crystal  space group  theory  result
In4SnGeS8  R3m  r²SCAN+rVV10  C11 91.1 GPa; C12 54.0 GPa; C13 48.4 GPa; C33 72.0 GPa; C44 1.0 GPa; C14 0.5 GPa
V(C4O4)F·2H2O  P2_1/c  r²SCAN+U+rVV10  C11 117 GPa; C12 15.4 GPa; C13 31.0 GPa; C22 60.5 GPa; C23 9.1 GPa; C33 149 GPa
Fe6Al5  C2/m  r2SCAN  C46 2.7 GPa
SrCeI4  C2/c  r²SCAN+U  C11 47.9 GPa; C12 8.2 GPa; C13 10.0 GPa; C22 41.8 GPa; C23 13.8 GPa; C33 44.2 GPa
pyrite-type NiAs2  -  r2SCAN  C11 280 GPa; C12 50.5 GPa; C44 56.5 GPa
Dy4B4O11F2  C2/c  r2SCAN  C46 2.4 GPa
C26H8F2N4S4  P-1  r²SCAN+rVV10  C45 -3.7 GPa; C46 3.0 GPa; C56 -2.4 GPa
Bi4MnS7  C2/m  r2SCAN  C46 1.3 GPa